Relaxed structures from a DFT study of these cases:
- a regular Ge-Ge bond with added O near the interface of GeO2 on Ge(001)
- a regular Ge-Ge bond near the interface of GeO2 on Ge(001)

They can include metastable forms and reference structures, such as a clean host or a free molecule. Learned potentials proposed many of the starting structures, and made any amorphous part.

A periodic cell (Ge124H6O64, charge -2), relaxed in r2SCAN:
194
Lattice="11.3532 0 0 0 11.3532 0 0.4811 -0.3806 28.5721" pbc="T T T"
H 4.308 9.286 0.029
O 4.987 4.834 0.09
O 5.77 0.596 0.565
O 3.144 2.837 0.795
O 8.557 8.234 0.764
H 11.114 5.439 0.984
Ge 7.198 1.376 1.307
Ge 2.013 7.439 1.29
Ge 9.741 9.477 1.299
Ge 1.955 1.658 1.423
Ge 4.262 4.033 1.499
Ge 10.162 4.372 1.525
Ge 3.841 9.174 1.463
Ge 7.437 7.12 1.652
Ge 0.174 8.406 2.643
Ge 8.588 11.194 2.637
Ge 0.167 2.76 2.737
Ge 2.931 5.637 2.74
Ge 3.039 11.187 2.682
Ge 5.901 2.799 2.816
Ge 5.714 8.368 2.834
Ge 8.728 5.609 3.019
Ge 4.473 1.263 4.139
Ge 10.057 1.274 4.071
Ge 1.504 9.894 4.125
Ge 1.536 4.202 4.182
Ge 7.167 9.867 4.155
Ge 7.244 4.18 4.302
Ge 4.383 6.92 4.261
Ge 10.203 7.058 4.255
Ge 3.008 2.731 5.516
Ge 8.661 8.468 5.549
Ge 8.695 2.702 5.582
Ge 2.942 8.437 5.555
Ge 0.103 11.271 5.571
Ge 5.836 11.267 5.642
Ge 0.188 5.595 5.669
Ge 5.801 5.558 5.697
Ge 1.562 1.341 6.958
Ge 7.272 1.323 7.037
Ge 4.382 4.111 7.044
Ge 10.089 4.151 7.014
Ge 7.26 7.037 6.997
Ge 4.377 9.834 6.995
Ge 10.053 9.859 7.013
Ge 1.593 7.021 7.052
Ge 2.973 -0.078 8.394
Ge 0.169 2.745 8.419
Ge 5.836 2.727 8.443
Ge 8.661 5.593 8.4
Ge 5.818 8.431 8.412
Ge 11.486 8.435 8.418
Ge 8.668 -0.091 8.46
Ge 2.997 5.578 8.452
Ge 4.4 1.313 9.845
Ge 10.112 1.326 9.848
Ge 7.252 4.184 9.827
Ge 10.063 7.012 9.835
Ge 1.57 9.849 9.819
Ge 1.57 4.159 9.863
Ge 4.433 6.997 9.853
Ge 7.212 9.852 9.853
Ge 8.691 2.783 11.22
Ge 11.495 5.601 11.239
Ge 3.02 8.455 11.234
Ge 5.797 -0.093 11.288
Ge 11.529 -0.102 11.251
Ge 3.004 2.736 11.274
Ge 5.837 5.572 11.271
Ge 8.622 8.422 11.25
Ge 7.243 1.387 12.622
Ge 1.574 7.043 12.615
Ge 10.071 9.842 12.627
Ge 1.623 1.275 12.685
Ge 4.423 4.163 12.713
Ge 10.092 4.186 12.667
Ge 7.208 6.999 12.704
Ge 4.385 9.854 12.745
Ge 8.667 -0.031 13.988
Ge 11.54 2.724 14.005
Ge 2.959 5.619 14.049
Ge 11.48 8.404 14.027
Ge 5.844 2.724 14.146
Ge 8.675 5.615 14.087
Ge 2.926 -0.17 14.231
Ge 5.808 8.434 14.156
Ge 10.212 1.246 15.426
Ge 1.617 4.125 15.427
Ge 7.417 9.792 15.416
Ge 7.295 4.179 15.534
Ge 10.065 7.031 15.504
Ge 4.474 1.234 15.598
Ge 4.303 7.005 15.579
Ge 1.124 10.016 15.621
Ge 9.039 2.941 16.718
Ge 11.346 5.365 16.729
Ge 9.436 9.136 16.688
Ge 5.678 5.466 16.844
Ge 6.019 11.125 16.847
Ge 3.346 3.055 16.872
O 1.655 8.801 16.859
Ge 0.541 0.578 17.133
O 10.163 4.164 17.325
O 4.524 4.258 17.479
Ge 3.107 8.116 17.55
H 6.833 0.671 17.781
H 0.677 5.834 17.998
O 6.257 6.477 18.203
O 8.56 8.605 18.205
O 10.683 -0.168 18.331
O 8.536 2.224 18.288
O 2.608 2.545 18.413
Ge 4.793 9.708 18.429
O 2.403 7.25 18.995
O 4.006 11.074 19.268
O 10.845 7.334 19.527
O 6.798 3.959 19.56
Ge 9.333 8.242 19.707
O 5.724 8.829 19.691
Ge 8.305 3.059 19.784
Ge 6.452 7.238 19.764
O 1.206 9.658 19.832
Ge 11.111 10.651 19.917
Ge 1.106 7.918 19.965
Ge 2.679 3.024 20.074
O 9.674 4.054 20.212
O 3.907 4.227 20.347
O 1.183 3.803 20.51
O 8.066 7.323 20.481
O 9.799 9.691 20.596
Ge 5.578 4.461 20.73
Ge 3.999 0.25 20.911
O 11.531 0.661 20.914
O 5.708 6.181 20.985
O 2.912 1.601 21.068
O 8.073 1.923 21.102
Ge 11.004 3.902 21.325
O 5.625 0.698 21.382
O 1.339 7.577 21.676
O 3.512 10.266 21.921
Ge 6.628 1.933 22.084
O 5.946 3.546 22.186
O 10.94 5.372 22.233
O 10.715 2.693 22.548
Ge 11.272 1.046 22.588
O 5.695 8.434 22.604
Ge 0.453 6.708 22.894
O 10.09 -0.051 23.212
Ge 4.432 9.526 23.193
O 3.396 2.866 23.605
O 1.312 0.949 23.654
O 7.052 1.531 23.72
O 10.454 7.55 23.681
O 7.703 6.423 23.75
Ge 6.119 7.192 23.789
H 3.87 3.606 24.002
O 4.674 6.162 24.003
O 1.694 6.255 24.061
O 3.242 8.654 24.134
O 5.048 10.843 24.172
Ge 6.595 0.121 24.632
Ge 2.088 2.224 24.561
Ge 3.204 6.974 24.613
O 7.948 10.362 24.625
Ge 9.236 6.726 24.651
Ge 9.557 -0.279 24.863
O 0.948 3.509 24.859
O 10.015 5.242 25.17
O 6.039 8.257 25.196
O 10.497 9.781 25.548
H 9.555 0.985 25.698
O 2.789 1.512 25.997
Ge 11.25 4.306 25.985
O 8.74 7.644 26.072
O 6.448 0.699 26.282
O 3.135 6.786 26.355
O 1.714 10.161 26.485
Ge 7.093 8.029 26.555
O 10.395 3.008 26.812
O 11.797 7.716 26.921
Ge 11.527 9.437 26.886
Ge 2.652 0.15 27.063
O 0.919 5.091 27.18
O 6.383 6.619 27.291
Ge 1.746 6.637 27.446
O 4.204 10.788 27.435
O 6.913 9.478 27.519
Ge 5.942 10.961 27.539
O 8.097 4.347 27.637
Ge 9.343 3.233 28.211
Ge 6.938 5.411 28.44
O 10.795 9.925 28.403
O 1.768 0.658 28.484
O 8.597 1.655 28.505

A periodic cell (Ge124H6O64), relaxed in HSE06:
194
Lattice="11.3532 0 0 0 11.3532 0 0.4811 -0.3806 28.5721" pbc="T T T"
O 5.004 4.854 0.15
H 4.331 9.298 0.072
O 5.813 0.541 0.584
O 8.584 8.247 0.823
O 3.159 2.833 0.863
H 11.164 5.431 1.033
Ge 7.21 1.357 1.325
Ge 2.029 7.429 1.293
Ge 9.768 9.484 1.336
Ge 1.968 1.656 1.466
Ge 4.279 4.034 1.535
Ge 10.19 4.365 1.534
Ge 3.856 9.169 1.502
Ge 7.455 7.12 1.66
Ge 0.198 8.396 2.667
Ge 3.05 11.18 2.721
Ge 8.605 11.194 2.672
Ge 0.178 2.755 2.77
Ge 5.915 2.782 2.838
Ge 2.941 5.64 2.764
Ge 5.735 8.356 2.864
Ge 8.742 5.597 3.025
Ge 10.073 1.267 4.101
Ge 4.489 1.254 4.168
Ge 1.55 4.201 4.205
Ge 1.524 9.878 4.158
Ge 7.185 9.859 4.181
Ge 7.263 4.167 4.317
Ge 4.398 6.912 4.286
Ge 10.216 7.044 4.27
Ge 3.023 2.726 5.536
Ge 8.712 2.693 5.607
Ge 2.964 8.427 5.586
Ge 8.677 8.455 5.57
Ge 0.118 11.259 5.596
Ge 5.817 5.545 5.713
Ge 0.2 5.587 5.693
Ge 5.854 11.256 5.668
Ge 1.576 1.337 6.975
Ge 10.104 4.14 7.039
Ge 7.274 7.025 7.016
Ge 4.403 9.823 7.025
Ge 10.071 9.845 7.036
Ge 7.29 1.312 7.061
Ge 4.398 4.101 7.063
Ge 1.609 7.009 7.076
Ge 2.984 -0.087 8.405
Ge 0.188 2.738 8.445
Ge 8.672 5.583 8.419
Ge 0.144 8.417 8.443
Ge 5.845 8.419 8.445
Ge 8.688 -0.104 8.482
Ge 5.849 2.715 8.461
Ge 3.014 5.565 8.475
Ge 7.261 4.174 9.841
Ge 1.587 9.837 9.828
Ge 4.404 1.305 9.853
Ge 10.131 1.313 9.87
Ge 1.585 4.154 9.894
Ge 4.446 6.986 9.875
Ge 10.077 6.99 9.859
Ge 7.253 9.836 9.888
Ge 8.703 2.769 11.228
Ge 3.012 8.434 11.248
Ge 0.199 -0.122 11.272
Ge 5.805 -0.105 11.276
Ge 3.023 2.73 11.3
Ge 5.843 5.551 11.29
Ge 11.506 5.593 11.277
Ge 8.665 8.399 11.299
Ge 7.225 1.39 12.599
Ge 1.633 1.263 12.705
Ge 4.426 4.158 12.742
Ge 10.108 4.153 12.686
Ge 1.587 7.031 12.662
Ge 7.23 6.973 12.713
Ge 4.402 9.832 12.719
Ge 10.141 9.809 12.684
Ge 8.651 -0.053 13.915
Ge 11.572 2.713 14.044
Ge 2.968 5.612 14.093
Ge 8.673 5.561 14.095
Ge 5.76 8.365 14.128
Ge 3.047 -0.107 14.211
Ge 5.864 2.733 14.151
Ge 11.585 8.424 14.156
Ge 10.048 1.327 15.349
Ge 7.261 9.878 15.303
Ge 1.62 4.119 15.484
Ge 10.172 6.899 15.478
Ge 4.524 1.268 15.635
Ge 7.249 4.201 15.569
Ge 4.261 7.037 15.632
Ge 1.644 9.832 15.682
Ge 8.927 8.668 16.547
Ge 8.923 2.917 16.791
Ge 11.219 11.116 16.756
Ge 5.992 -0.225 16.918
Ge 3.325 3.024 16.893
Ge 11.338 5.262 16.871
Ge 5.625 5.478 16.903
O 10.237 9.697 17.144
O 10.09 4.106 17.325
Ge 2.931 8.413 17.287
O 4.501 4.224 17.457
H 6.908 0.617 17.804
O 8.182 8.425 18.128
H 0.571 5.689 18.194
O 8.46 2.152 18.322
O 6.293 6.358 18.279
O 11.235 0.509 18.36
O 2.56 2.474 18.384
Ge 4.674 9.718 18.417
O 2.027 7.44 18.534
O 3.95 11.08 19.277
O 10.611 7.488 19.409
O 6.768 3.891 19.583
Ge 9.145 8.438 19.59
O 5.463 8.722 19.647
O 1.07 9.721 19.619
Ge 8.262 2.999 19.831
Ge 6.377 7.243 19.79
Ge 0.902 8.001 19.772
Ge 11.126 10.875 19.792
Ge 2.646 2.986 20.047
O 9.621 10.031 20.149
O 9.663 3.958 20.181
O 3.888 4.19 20.258
O 1.148 3.763 20.446
O 7.936 7.606 20.537
Ge 5.538 4.421 20.725
Ge 3.979 0.241 20.93
O 11.578 0.628 21.025
O 5.712 6.133 20.992
O 2.918 1.606 21.068
O 8.042 1.896 21.158
Ge 10.992 3.866 21.302
O 5.61 0.686 21.353
O 1.214 7.584 21.44
O 3.498 10.262 21.93
Ge 6.58 1.908 22.114
O 10.921 5.382 22.108
O 5.881 3.509 22.174
O 10.728 2.701 22.56
O 5.657 8.42 22.586
Ge 11.267 1.052 22.671
Ge 0.414 6.733 22.752
Ge 4.416 9.513 23.201
O 10.084 -0.042 23.275
O 10.424 7.539 23.582
O 1.297 0.985 23.733
O 6.982 1.532 23.75
O 3.404 2.862 23.654
O 7.683 6.412 23.694
Ge 6.096 7.166 23.749
O 1.695 6.292 23.856
H 3.912 3.579 24.046
O 4.648 6.149 23.952
O 3.229 8.639 24.129
O 5.041 10.823 24.168
Ge 3.171 6.948 24.542
Ge 2.099 2.253 24.622
Ge 9.218 6.717 24.58
O 7.924 10.377 24.641
Ge 6.565 0.117 24.663
Ge 9.528 -0.284 24.916
O 0.983 3.557 24.906
O 10.025 5.256 25.111
O 6.018 8.207 25.164
O 10.454 9.782 25.619
H 9.516 0.983 25.745
Ge 11.218 4.322 25.981
O 8.712 7.623 26
O 2.791 1.553 26.063
O 6.413 0.678 26.309
O 3.059 6.694 26.269
Ge 7.079 8.006 26.512
O 1.681 10.238 26.487
O 10.365 3.024 26.798
Ge 11.532 9.473 26.922
O 0.479 7.765 26.967
Ge 2.654 0.177 27.102
O 0.821 5.131 27.211
O 6.399 6.606 27.288
Ge 1.733 6.627 27.431
O 6.875 9.444 27.48
O 4.191 10.794 27.486
Ge 5.93 10.933 27.562
O 8.104 4.337 27.692
Ge 9.356 3.224 28.223
Ge 6.946 5.419 28.447
O 1.786 0.661 28.535
O 10.832 9.934 28.458
O 8.624 1.655 28.557

A periodic cell (Ge124H6O64, charge -2), relaxed in HSE06:
194
Lattice="11.3532 0 0 0 11.3532 0 0.4811 -0.3806 28.5721" pbc="T T T"
O 4.997 4.866 0.141
H 4.325 9.313 0.061
O 5.814 0.55 0.561
O 3.153 2.846 0.849
O 8.579 8.262 0.81
H 11.153 5.441 1.007
Ge 7.205 1.364 1.32
Ge 2.029 7.441 1.296
Ge 9.764 9.498 1.333
Ge 1.968 1.671 1.474
Ge 4.274 4.044 1.531
Ge 10.187 4.38 1.536
Ge 3.855 9.186 1.494
Ge 7.452 7.139 1.658
Ge 0.196 8.412 2.663
Ge 3.052 11.194 2.719
Ge 8.604 11.206 2.67
Ge 0.177 2.772 2.772
Ge 5.912 2.792 2.831
Ge 2.942 5.65 2.765
Ge 5.732 8.374 2.86
Ge 8.739 5.614 3.021
Ge 10.075 1.281 4.1
Ge 4.491 1.265 4.167
Ge 1.55 4.214 4.208
Ge 1.526 9.894 4.153
Ge 7.186 9.871 4.182
Ge 7.262 4.179 4.311
Ge 4.4 6.927 4.284
Ge 10.216 7.058 4.264
Ge 3.024 2.736 5.537
Ge 8.713 2.707 5.604
Ge 2.965 8.443 5.582
Ge 8.682 8.466 5.569
Ge 0.125 11.276 5.594
Ge 0.199 5.604 5.69
Ge 5.821 5.559 5.71
Ge 5.856 11.269 5.668
Ge 1.586 1.347 6.985
Ge 10.108 4.152 7.036
Ge 7.28 7.035 7.017
Ge 4.405 9.836 7.027
Ge 10.081 9.856 7.027
Ge 7.293 1.325 7.057
Ge 4.401 4.114 7.059
Ge 1.608 7.028 7.068
Ge 2.997 -0.075 8.421
Ge 0.193 2.754 8.445
Ge 8.681 5.594 8.421
Ge 0.16 8.442 8.445
Ge 5.85 8.432 8.443
Ge 8.691 -0.101 8.468
Ge 5.849 2.725 8.457
Ge 3.009 5.579 8.46
Ge 10.143 1.303 9.85
Ge 7.264 4.179 9.837
Ge 4.422 1.32 9.872
Ge 1.594 4.173 9.893
Ge 4.44 6.997 9.86
Ge 10.086 7.017 9.852
Ge 1.605 9.847 9.851
Ge 7.254 9.852 9.886
Ge 8.706 2.748 11.197
Ge 0.218 -0.094 11.28
Ge 5.824 -0.097 11.302
Ge 3.011 2.732 11.301
Ge 5.828 5.56 11.27
Ge 11.525 5.634 11.267
Ge 8.669 8.421 11.293
Ge 3.067 8.466 11.271
Ge 7.268 1.383 12.632
Ge 10.115 4.148 12.612
Ge 1.681 1.246 12.733
Ge 4.437 4.153 12.734
Ge 7.194 7.002 12.686
Ge 1.628 7.056 12.666
Ge 10.143 9.828 12.677
Ge 4.388 9.913 12.788
Ge 8.738 -0.01 13.985
Ge 11.551 2.715 13.982
Ge 8.586 5.482 13.979
Ge 2.996 5.62 14.094
Ge 11.576 8.424 14.129
Ge 5.854 2.7 14.152
Ge 5.806 8.429 14.159
Ge 2.815 11.054 14.345
Ge 10.123 6.789 15.26
Ge 10.272 1.23 15.445
Ge 1.643 4.076 15.431
Ge 7.39 9.88 15.378
Ge 4.461 1.177 15.521
Ge 7.26 4.158 15.552
Ge 4.243 7.096 15.635
Ge 0.839 9.655 16.242
Ge 9.114 8.564 16.515
Ge 9.014 2.88 16.723
Ge 11.324 5.261 16.72
Ge 3.371 2.98 16.83
Ge 5.628 5.49 16.866
Ge 5.946 11.101 16.892
Ge 0.872 0.71 16.969
O 10.626 9.259 17.148
O 10.12 4.113 17.323
Ge 2.726 8.332 17.323
O 4.519 4.217 17.41
H 6.766 0.601 17.863
H 0.535 5.879 17.977
O 8.32 8.309 18.076
O 8.468 2.179 18.276
O 6.283 6.31 18.302
Ge 4.558 9.678 18.343
O 2.673 2.492 18.395
O 11.204 0.608 18.507
O 2.142 7.259 18.718
O 3.896 11.062 19.257
O 1.084 9.586 19.482
O 6.781 3.895 19.583
O 10.634 7.337 19.612
Ge 9.203 8.357 19.575
O 5.422 8.717 19.581
Ge 8.285 3.007 19.78
Ge 6.363 7.264 19.76
Ge 0.94 7.887 19.826
Ge 11.188 10.782 19.75
Ge 2.708 3.045 20.029
O 9.666 9.965 20.095
O 9.659 3.993 20.194
O 3.909 4.272 20.299
O 1.175 3.793 20.374
O 7.913 7.647 20.516
Ge 5.577 4.456 20.726
Ge 3.968 0.256 20.888
O 5.764 6.161 21.026
O 2.963 1.664 21.065
O 8.052 1.893 21.108
O 0.454 0.218 21.171
Ge 11.032 3.841 21.248
O 5.609 0.668 21.338
O 1.246 7.577 21.529
O 3.478 10.306 21.932
Ge 6.593 1.902 22.061
O 5.894 3.501 22.161
O 10.992 5.272 22.21
O 10.798 2.564 22.393
Ge 11.333 0.934 22.648
O 5.635 8.446 22.567
Ge 0.412 6.696 22.784
Ge 4.394 9.539 23.183
O 10.051 -0.02 23.297
O 10.393 7.501 23.567
O 6.996 1.518 23.703
O 3.374 2.869 23.671
O 7.651 6.401 23.681
Ge 6.068 7.168 23.702
O 1.292 0.946 23.805
O 4.615 6.159 23.929
H 3.85 3.621 24.033
O 1.659 6.305 23.954
O 3.215 8.658 24.119
O 5.031 10.823 24.183
Ge 6.56 0.129 24.639
Ge 2.07 2.257 24.636
Ge 9.183 6.706 24.569
Ge 3.162 6.973 24.555
O 7.91 10.375 24.66
Ge 9.516 -0.283 24.929
O 0.925 3.546 24.876
O 9.974 5.252 25.144
O 5.989 8.192 25.136
O 10.455 9.776 25.61
H 9.498 0.961 25.793
Ge 11.204 4.334 25.978
O 8.683 7.633 25.977
O 2.76 1.601 26.101
O 6.404 0.704 26.285
O 3.084 6.74 26.29
Ge 7.049 8.011 26.484
O 1.674 10.258 26.487
O 10.367 3.037 26.813
Ge 11.529 9.481 26.919
O 0.485 7.777 26.974
Ge 2.64 0.2 27.109
O 0.843 5.141 27.18
O 6.387 6.614 27.281
Ge 1.745 6.641 27.435
O 6.848 9.455 27.445
O 4.183 10.82 27.47
Ge 5.923 10.955 27.536
O 8.095 4.348 27.692
Ge 9.349 3.239 28.232
Ge 6.939 5.435 28.448
O 10.818 9.949 28.447
O 8.617 1.666 28.548
O 1.776 0.66 28.551

A periodic cell (Ge124H6O64, charge -1, net moment 1 μB), relaxed in HSE06:
194
Lattice="11.3532 0 0 0 11.3532 0 0.4811 -0.3806 28.5721" pbc="T T T"
H 4.353 9.297 0.085
O 5.006 4.846 0.157
O 5.799 0.53 0.573
O 8.588 8.23 0.817
O 3.164 2.827 0.86
H 11.158 5.409 1.018
Ge 7.199 1.343 1.32
Ge 2.027 7.419 1.266
Ge 9.776 9.463 1.339
Ge 1.981 1.648 1.48
Ge 4.276 4.029 1.546
Ge 10.188 4.347 1.534
Ge 3.857 9.153 1.51
Ge 7.462 7.114 1.675
Ge 0.209 8.381 2.666
Ge 3.073 11.173 2.72
Ge 8.61 11.185 2.661
Ge 0.183 2.745 2.773
Ge 5.918 2.775 2.841
Ge 2.934 5.638 2.765
Ge 5.743 8.357 2.868
Ge 8.753 5.587 3.03
Ge 10.078 1.252 4.101
Ge 4.495 1.248 4.176
Ge 1.556 4.192 4.21
Ge 1.536 9.872 4.152
Ge 7.195 9.854 4.184
Ge 7.271 4.157 4.321
Ge 4.405 6.904 4.284
Ge 10.227 7.039 4.275
Ge 3.036 2.726 5.539
Ge 8.727 2.687 5.604
Ge 2.976 8.424 5.581
Ge 8.69 8.455 5.571
Ge 0.135 11.256 5.592
Ge 5.831 5.544 5.712
Ge 0.212 5.584 5.697
Ge 5.87 11.255 5.67
Ge 1.589 1.335 6.979
Ge 10.117 4.136 7.04
Ge 7.287 7.023 7.018
Ge 4.416 9.82 7.024
Ge 10.087 9.845 7.036
Ge 7.306 1.311 7.064
Ge 4.411 4.103 7.068
Ge 1.624 7.009 7.078
Ge 3.001 -0.084 8.403
Ge 0.207 2.741 8.444
Ge 8.691 5.588 8.417
Ge 0.167 8.425 8.441
Ge 5.862 8.42 8.445
Ge 8.71 -0.099 8.483
Ge 5.869 2.722 8.46
Ge 3.036 5.575 8.474
Ge 7.28 4.181 9.842
Ge 1.607 9.842 9.832
Ge 4.423 1.309 9.851
Ge 10.151 1.32 9.875
Ge 1.604 4.161 9.892
Ge 4.463 6.994 9.881
Ge 10.1 6.995 9.857
Ge 7.271 9.84 9.886
Ge 8.729 2.785 11.228
Ge 0.223 -0.113 11.274
Ge 5.828 -0.095 11.276
Ge 3.046 2.738 11.297
Ge 5.865 5.56 11.29
Ge 11.534 5.606 11.276
Ge 8.688 8.408 11.294
Ge 3.038 8.45 11.255
Ge 7.249 1.403 12.597
Ge 1.658 1.273 12.707
Ge 4.449 4.165 12.743
Ge 10.133 4.168 12.689
Ge 1.613 7.042 12.667
Ge 7.254 6.983 12.713
Ge 4.425 9.847 12.729
Ge 10.163 9.816 12.684
Ge 8.677 -0.038 13.91
Ge 0.248 2.729 14.044
Ge 2.994 5.624 14.094
Ge 8.701 5.58 14.099
Ge 5.79 8.38 14.127
Ge 3.075 -0.087 14.216
Ge 5.891 2.744 14.15
Ge 0.257 8.435 14.157
Ge 10.075 1.342 15.345
Ge 7.287 9.897 15.302
Ge 1.645 4.135 15.489
Ge 10.199 6.915 15.489
Ge 4.55 1.287 15.644
Ge 7.274 4.215 15.567
Ge 4.288 7.052 15.632
Ge 1.666 9.847 15.68
Ge 8.955 8.692 16.546
Ge 11.245 -0.218 16.755
Ge 8.948 2.932 16.786
Ge 6.013 -0.215 16.919
Ge 3.354 3.048 16.898
Ge 11.362 5.273 16.878
Ge 5.652 5.494 16.903
O 10.254 9.725 17.166
O 10.115 4.114 17.337
Ge 2.946 8.423 17.276
O 4.521 4.253 17.478
H 6.922 0.611 17.828
O 8.193 8.45 18.124
H 0.597 5.687 18.205
O 8.474 2.155 18.314
O 6.335 6.354 18.288
O 11.259 0.533 18.36
O 2.586 2.49 18.387
Ge 4.688 9.723 18.407
O 2.043 7.456 18.535
O 3.958 11.081 19.274
O 10.621 7.508 19.399
O 6.764 3.875 19.58
Ge 9.156 8.461 19.582
O 5.471 8.724 19.643
O 1.081 9.74 19.622
Ge 8.264 2.991 19.824
Ge 6.397 7.253 19.787
Ge 0.912 8.018 19.762
Ge 11.136 10.893 19.786
Ge 2.657 2.995 20.05
O 9.66 3.954 20.179
O 9.633 10.051 20.151
O 3.889 4.208 20.278
O 1.153 3.761 20.45
O 7.953 7.628 20.536
Ge 5.547 4.427 20.725
Ge 3.982 0.24 20.925
O 11.58 0.646 21.024
O 5.74 6.137 20.993
O 2.932 1.613 21.068
O 8.043 1.888 21.153
Ge 10.992 3.867 21.295
O 5.613 0.68 21.356
O 1.212 7.601 21.432
O 3.491 10.263 21.924
Ge 6.582 1.907 22.111
O 10.91 5.396 22.074
O 5.889 3.509 22.172
O 10.726 2.71 22.561
O 5.656 8.428 22.576
Ge 11.271 1.061 22.672
Ge 0.41 6.735 22.734
Ge 4.406 9.507 23.195
O 10.087 -0.03 23.276
O 10.425 7.537 23.574
O 1.31 0.987 23.721
O 6.97 1.532 23.749
O 3.399 2.876 23.661
O 7.682 6.413 23.66
Ge 6.093 7.162 23.727
O 1.7 6.268 23.812
O 4.649 6.138 23.911
H 3.917 3.578 24.063
O 3.222 8.619 24.114
O 5.026 10.818 24.164
Ge 3.169 6.922 24.515
Ge 2.096 2.254 24.627
Ge 9.211 6.708 24.559
O 7.911 10.376 24.611
Ge 6.551 0.112 24.657
Ge 9.509 -0.279 24.909
O 0.958 3.539 24.893
O 9.999 5.23 25.062
O 6.01 8.184 25.154
O 10.421 9.787 25.62
H 9.483 0.989 25.737
Ge 11.182 4.304 25.961
O 8.702 7.604 25.982
O 2.788 1.562 26.069
O 3.052 6.629 26.229
O 6.403 0.669 26.303
Ge 7.071 7.988 26.506
O 1.653 10.273 26.451
O 10.33 3.007 26.777
O 0.502 7.761 26.85
Ge 11.531 9.46 26.895
Ge 2.647 0.178 27.102
O 0.77 5.127 27.183
O 6.396 6.598 27.296
Ge 1.718 6.607 27.397
O 4.181 10.77 27.45
O 6.882 9.442 27.451
Ge 5.918 10.918 27.555
O 8.1 4.339 27.69
Ge 9.344 3.215 28.222
O 1.795 0.65 28.545
O 8.601 1.647 28.542
Ge 6.946 5.415 28.463
O 10.859 9.888 28.451
